{"formula": "gold dialuminide (AuAl2)", "sg": "#225", "case": "ruthenium-for-gold substitution, rich limits set by the pure elements or spontaneous vacancies, ignoring other compounds", "xc": "optB86b-vdW on r2SCAN geometries", "remark": "not checked against measurements", "defect formation energy of dissolved Ru, Au-rich chemical potentials, bulk Ru reference [eV]": 0.17, "defect formation energy of dissolved Ru, Al-rich chemical potentials, bulk Ru reference [eV]": -1.15}
{"formula": "freestanding (100)-oriented film of rocksalt ZnO (Fm-3m, 8 cation layers thick)", "case": "2×2 cell, with 2 H2O taken up on each face per 36 Å² cell", "xc": "PBEsol on r2SCAN+rVV10 geometries", "remark": "not checked against measurements; sensitive to the arrangement of H", "absolute value of the vacuum-level discontinuity across the film [eV]": 0.01}
{"formula": "hydroxylated m-HfO2(-111) (2.3 terminal OH, 2.3 bridging OH and 2.3 H2O nm⁻²)", "case": "reaction O-H* + Hf(NMe2)4 → O-Hf(NMe2)3* + HNMe2 (first ligand exchange), 1.31 nm² cell", "xc": "HSE06-D3(BJ)//r2SCAN+rVV10", "remark": "r2SCAN+rVV10 missed its lab check on barriers; a barrierless path may exist; the path ends above the lowest product, and the step's own rise may be far lower", "overall barrier for reaction and desorption, taken as the largest uphill energy difference from any earlier to any later state [eV]": 0.44}
{"formula": "wurtzite GaN", "sg": "P63mc", "case": "P on N's site next to interstitial F, charge -1, Cs symmetry, local vibrational mode: the 6th highest of 9, mostly of atoms other than the defect's F, in a phonon gap", "xc": "r²SCAN", "remark": "its lab check passed, but had no case like this; the structure may be metastable in r2SCAN", "ω_harm [cm⁻¹]": 447}
{"formula": "OH-terminated amorphous SiO2 (4.1 OH nm⁻²)", "case": "band of the Si-O stretch of OH bonded to Si (the higher in wavenumber of 2 such; 2 modes per cell) at the reacting site after the step O-H* + SiMe3(NMe2) → O-SiMe2(NMe2)* + CH4, 1.5 nm² cell", "xc": "GGA-PBEsol", "remark": "not checked against measurements; one small patch, and a learned potential made the glass; the product may have lower forms", "per-cell infrared absorption intensity for light polarized normal to the surface [km/mol]": 86}
{"formula": "aluminium nitride (AlN)", "case": "zinc-for-aluminum substitution paired with an yttrium-for-aluminum substitution, charge 0, spin 1/2, about Cs symmetry, nucleus: Al with 4 N at 1.85 to 1.91 Å, 3.38 Å from the atom with the most spin, mean of 2 alike", "xc": "DD-PBE0 on HSE06 geometries", "remark": "the sign means little, as η is near 1", "aluminum-27 nuclear quadrupole coupling eQV_zz/h [MHz]": 3.34}
{"formula": "bare monoclinic ZrO2(001)", "case": "etch step PF3(g) → F (on 2 Zr) + PF2 (on 1 O and 1 Zr), with the surface's Zr-O parted (PF3 breaking its P-F bond), 1.07 nm² cell", "xc": "transition-state theory on HSE06-D3(BJ)//r2SCAN+rVV10", "remark": "not checked against measurements; the surface is metastable, as it has a lower form", "log10 k (k in s⁻¹) at 25 °C, starting from the adsorbed state": 11.5, "log10 k (k in s⁻¹) at 250 °C, starting from the adsorbed state": 11.8, "log10 k (k in s⁻¹) at 600 °C, starting from the adsorbed state": 12.0}
{"formula": "elemental silicon (Si)", "case": "chlorine interstitial paired with a substitutional arsenic atom, net spin 1 μB at charge +1 and 0 μB at charge 0, in a metastable form at charge +1", "xc": "r²SCAN", "remark": "it has rearranged away from the named sites; one charge is never the lowest (negative U); one charge would lose its carrier to a band; such values missed their lab check", "ħΩ (charge +1, +1/0 configuration coordinate) [meV]": 15, "Franck–Condon relaxation energy in charge state 0 after a vertical transition from charge state +1 [eV]": 0.27, "S_HR in charge state 0, from the geometry of charge state +1": 16, "ħΩ (charge 0, +1/0 configuration coordinate) [meV]": 16, "0 K emission peak width (FWHM) for capture of a CBM electron by the +1 charge state [eV]": 0.14}